Calculated properties

[DFT (r2SCAN)] Pt2Si3 in P6_3/mmc, No. 194, Ga_Si center (6-fold site), substituted fraction x = 1/24: substitutional energy = -0.67 eV
[DFT-PBEsol] Y3Cu8Ga in Cm, No. 8, Sc_Y center (next to 12 Cu, 1 Ga and 3 Y), substituted fraction x = 1/9: DOS near EF (about ±0.4 eV) = 0.555 states/eV per atom